Computed values

Formula  Space group  System  Method  Remark  Ionization potential [eV]
bismuth selenobromide (BiSeBr)  P6<sub>3</sub>mc, no. 186  2D slab, 3-layer stack  rev-vdW-DF2  doubtful  6.68
delafossite cuprous aluminate  R-3m, no. 166  (11-20) surface plane, 7.1 Å thick layer  r²SCAN+D3(BJ)  -  4.58
Sn<sub>2</sub>InSbTe<sub>5</sub>  Cmc2<sub>1</sub>, no. 36  2D slab, 2-layer stack  HSE12s  -  4.77
Pt2Se3Te  Pm  sheet, 1 layer  LDA  doubtful  5.28
WSTe  -  2D slab  r2SCAN  -  5.13
PbAt<sub>2</sub>  P6<sub>3</sub>mc, no. 186  2D slab, thickness 1 layer  rVV10  -  5.99
In<sub>3</sub>NAsSb  Cm, no. 8  (010) surface plane, 8.2 Å thick layer  LDA  -  4.97
NaCrF<sub>6</sub>  Fm-3m, no. 225  (001) surface plane, 8.1 Å thick layer  r2SCAN  -  8.21
SrPb<sub>2</sub>O<sub>2</sub>Cl<sub>2</sub>  C2/m, no. 12  2D slab, 2-layer stack  r2SCAN  -  6.25
AcLaS<sub>4</sub>  Cm, no. 8  (010) surface plane, 5.2 Å thick layer  HSE06  -  5.64
Ag<sub>2</sub>SiAs<sub>2</sub>  I-42d, no. 122  (110) surface plane, 14.4 Å thick layer  LDA  -  5.12
copper gallium telluride (CuGaTe<sub>2</sub>)  -  (110) slab, ≈8 Å thick, Te → S substitution at the outermost Te sites  HSE06  -  5.56